Hf$_2$Ta$_5$NbC$_6$ in Cm, no. 8, near pair by HSE06 hybrid DFT (remark: doubtful: it includes the strain energy of another functional's geometry) => pair binding energy (negative = bound) 0.077 eV
Ta$_2$Ru$_3$Co$_3$ in P$\bar{4}$m2, no. 115, Ta-site Zr (ZrTa) (next to 8 Co and 4 Ru), 1 out of 8 by r2SCAN meta-GGA => energy of substitution 0.3 eV
silicon(IV) oxide in Cmc2$_1$, no. 36, neutral O self-interstitial (O$_\text{i}$), periodic cell with 24 atoms by GGA-PBEsol => calculated max. energy gap near E$_F$ 4.386 eV, calculated E$_{gap}$ (HOMO-LUMO) 4.386 eV; vs experiment: undoped SiO2 (amorphous, fused silica): band gap 9.0 eV (298 K)
Mg$_{12}$CSe$_{11}$ in R3, no. 146, dopants far apart by GGA-PBEsol => net spin magnetisation per cell 4 μ_B, highest spin magnetic moment among all atomic sites 1.106 μ_B
Li2AlBS4 in I-4, Ge substituting for B, 1 in 8 by AM05 (remark: doubtful: it includes the strain energy of another functional's geometry) => energy of substitution 1.4 eV
TiAg$_2$Cu$_3$Al$_4$ in Cm, no. 8, neutral Ag vacancy (VAg) (11-fold site), 30-atom host supercell, chemical potentials taken from the elemental phases by HSE06 hybrid DFT (remark: doubtful: it includes the strain energy of another functional's geometry) => formation enthalpy 0.4 eV
NbPd, (101)-oriented film, ~9 Å slab cut parallel to {111} of the cubic parent structure, with Cd occupying the outermost Nb sites by GGA-PBEsol => workfunction 4.4 eV
In$_4$Ga$_4$SeTe$_7$ in Pm, no. 6, Ga-site Ge (GeGa) (site 2 of 4), 1 out of 8 by r2SCAN+D3(BJ) => unit-cell parameter a 7.213 Å, cell length b 4.163 Å, cell length c 17.37 Å, doped-site bond distance d$_{avg}$, averaged over the 4 nearest neighbours 2.748 Å, atomic volume change ΔΩ/Ω$_0$ 0.491 %
Ca$_3$RhZn$_3$ in P$\bar{1}$, no. 2, Zn-site Al (AlZn) (3-fold site), 1 out of 12 by r2SCAN meta-GGA => unit-cell parameter a 4.172 Å, cell length b 5.829 Å, cell length c 14.65 Å, doped-site bond distance d$_{avg}$, averaged over the 3 nearest neighbours 2.454 Å, atomic volume change ΔΩ/Ω$_0$ 0.239 %
(101)-oriented PtCuGa$_4$ surface in P4/mmm, no. 123, 13.5 Å thick film by GGA-PBEsol => surface energy γ 1.0 J/m2
Ba2TbSbO6 in Fm-3m, In substituting for Tb, 1 in 4 by PBEsol+SOC (remark: doubtful) => net spin magnetisation per cell 17.87 μ_B, highest spin magnetic moment among all atomic sites 5.731 μ_B, largest orbital moment magnitude on any atom 1.166 μ_B
modified spinel dimagnesium silicate, Si-site Cd (CdSi), 1 out of 8 by r2SCAN meta-GGA => net spin magnetisation per cell 2 μ_B, highest spin magnetic moment among all atomic sites 0.453 μ_B
Rb$_4$CaCdSn$_2$ in C2/m, no. 12 by SG4 => formation energy -0.1 eV per atom
(010)-oriented HfPt$_3$Pd$_4$ surface in Immm, no. 71, 8.0 Å thick film by r2SCAN meta-GGA => mean nearest-neighbor separation 2.711 Å, slab thickness between the outermost nuclei 6.083 Å, minimum distance between any two atoms 2.664 Å
Ti3Co5 in Cmmm, W substituting for Ti (10-fold site), 1 in 12 by GGA-PBEsol => energy of substitution 1.0 eV
Hf$_3$Zr$_2$S$_8$Te$_2$ in Cm, no. 8 by r2SCAN+D3(BJ) => average volume per atom 25 Å³/atom
Ca5Ag in P4/mmm by GGA-PBEsol => density of states N(E) averaged over approximately E$_F$ ± 0.2 eV 1.052 states/eV per atom
SmRu$_3$B$_2$ in P6/mmm, no. 191, Sm-site La (LaSm), 1 out of 6 by GGA-PBEsol => unit-cell parameter a 5.520 Å, cell length c 2.956 Å, doped-site bond distance d$_{avg}$, averaged over the 20 nearest neighbours 3.146 Å, atomic volume change ΔΩ/Ω$_0$ 0.443 %
Sn$_2$Si$_2$Ge$_3$ in P1, no. 1, neutral Si vacancy (VSi) (site 3 of 4), periodic cell with 42 atoms by DFT-LDA => calculated E$_{gap}$ (HOMO-LUMO) 0.000 eV
Te3As4 in C2/m by DFT-LDA => density of states N(E) averaged over approximately E$_F$ ± 0.4 eV 0.211 states/eV per atom
Pt3Al in P4/mbm, Bi substituting for Pt (site 3 of 3), 1 in 24 by r2SCAN meta-GGA (remark: doubtful: a label or description may not fit the structure that was computed) => energy of substitution 1.5 eV
(100)-oriented SrPdP surface in I4$_1$md, no. 109, 10.5 Å thick film by PET-OMAD-S (machine-learned potential) => surface energy γ 1.0 J/m2
Sr2Ag4SbAs3 in C222, P substituting for As (8-fold site), 1 in 9 by PET-MAD-S 1.6 (machine-learned potential) => energy of substitution 0.3 eV
Au$_2$Ag$_6$Sb, (010)-oriented film, roughly 13 angstroms thick, using the ordered phase's crystallographic axes, outermost silver atoms replaced by magnesium by HSE06 hybrid DFT => calculated bandgap 0.0 eV
Ta$_2$Mn$_3$Ge in P6$_3$/mmc, no. 194, neutral Ta vacancy (VTa), periodic cell with 36 atoms by r2SCAN meta-GGA => average outward displacement of the defect's nearest neighbors -0.005 Å, maximum host-atom displacement 0.053 Å
BaYSb in I4/mmm, no. 139 by vdW-DF-C09 => density of states N(E) averaged over approximately E$_F$ ± 0.4 eV 1.155 states/eV per atom
CrFe$_2$Rh$_3$ in Cmmm, no. 65 by GGA-PBEsol (remark: doubtful) => bulk modulus K 215 GPa
U$_2$RhC$_2$ in I4/mmm, no. 139 by PBEsol+SOC (remark: doubtful) => density of states N(E) averaged over approximately E$_F$ ± 0.4 eV 1.780 states/eV per atom, highest spin magnetic moment among all atomic sites 0.451 μ_B, largest orbital moment magnitude on any atom 0.415 μ_B
(11$\bar{2}$0)-oriented GaAlAs$_2$ surface in P$\bar{3}$m1, no. 164, 5.6 Å thick film by HSE06 hybrid DFT (remark: doubtful: the cell's symmetry or starting geometry may have kept it from a lower structure) => density of states N(E) averaged over approximately E$_F$ ± 0.2 eV 0.389 states/eV per atom
Ge3Si5C6 in P1 by GFN1-xTB (tight binding) => density of states N(E) averaged over approximately E$_F$ ± 0.4 eV 0.081 states/eV per atom
BaAg$_3$Te$_3$ in R$\bar{3}$, no. 148, neutral Ag vacancy (VAg), 28-atom host supercell, chemical potentials taken from the elemental phases by PET-OMat-S (machine-learned potential) => formation enthalpy 1.0 eV
Mg$_5$Rh$_2$Pt in Pbam, no. 55 by optPBE-vdW => density of states N(E) averaged over approximately E$_F$ ± 0.4 eV 0.410 states/eV per atom